Simulation summary

| Formula | Symmetry | System | Method | Cell volume per atom [A^3/atom] |
|---|---|---|---|---|
| Ca2HgI4 | R-3m | - | r²SCAN+rVV10 | 40 |
| YAuAgIn | F4̄3m | - | revTPSS | 20 |
| ordered InAs₀.₈Sb₀.₂ | R3m | - | GFN1-xTB (tight binding) | 29 |
| LiTaOsSi | F4̄3m | - | GGA-PBEsol | 14 |
| Ir₂PtNi | I4̄m2 | +1.5% biaxial strain parallel to (001) | vdW-DF-cx | 14 |
| WAg₅ | R32 | - | HISS | 17 |
| RbK₄AuBi₂ | R3̄m | - | MACE-MPA-0+D3(BJ) (machine-learned potential) | 37 |
| CoIrGe₂Si₂ | R3̄m | - | GGA-PBEsol | 15 |
| HgBe₇S₅Se₃ | P3m1 | - | GGA-PBEsol | 16 |
| Hf₄SnPN₂ | P6̄m2 | - | r²SCAN | 16 |
| ScZrRhCu | F4̄3m | - | PET-OMAD-S (machine-learned potential) | 17 |
| WCo2 | Immm | - | GGA-PBEsol | 12 |
| ordered In₀.₈Al₀.₂As | Imm2 | - | SevenNet-l3i5 (machine-learned potential) | 28 |
| LiPd₂Au₉ | P3̄m1 | - | GGA-PBEsol | 16 |
| YSeO₃F | P2₁/m | - | GGA-PBEsol | 16 |
| ordered In₀.₂₅Ga₀.₇₅As | Pmm2 | +1% biaxial strain parallel to (010) | DFT-LDA | 24 |